Computed values

Within HSE06, platinum mercury fluoride (PtHgF₆) (R-3, rhombohedral) (+0.8% uniaxial deformation along [0001]) is found to have an average strain perpendicular to the loading direction of -0.464 %.
Within rev-vdW-DF2, Ti₃VS₃Se₅ (P3m1, trigonal) (+1.5% uniaxial deformation along [1-100]) is found to have an average strain perpendicular to the loading direction of -0.388 %.
magnesium manganese arsenide (Mg₆MnAs₂) (P-62m, hexagonal) (+1.5% uniaxial deformation along [0001]) was studied in PBEsol, where its average strain perpendicular to the loading direction equals -0.442 %.
Within HSE06, α-rhombohedral boron (+0.8% uniaxial deformation along [11-20]) is found to have an average strain perpendicular to the loading direction of -0.114 %.
Within rev-vdW-DF2, Ge2Sb2Se5 (P-3m1) (+1% uniaxial strain along [1-100]) is found to have an average strain perpendicular to the loading direction of -0.287 %.
Within PBEsol, Fe2ZnSi (P4/mmm) (+3% uniaxial strain along [001]) is found to have an average strain perpendicular to the loading direction of -0.982 %.
cobalt silicide (Co₃Si) (P6₃/mmc, hexagonal) (-3% uniaxial deformation along [1-100]) was studied in r²SCAN, where its average strain perpendicular to the loading direction equals 0.825 %.
Cu2CdHfSe4 (I-42m) (-0.5% uniaxial strain along [001]) was studied in HSE06, where its average strain perpendicular to the loading direction equals 0.181 %.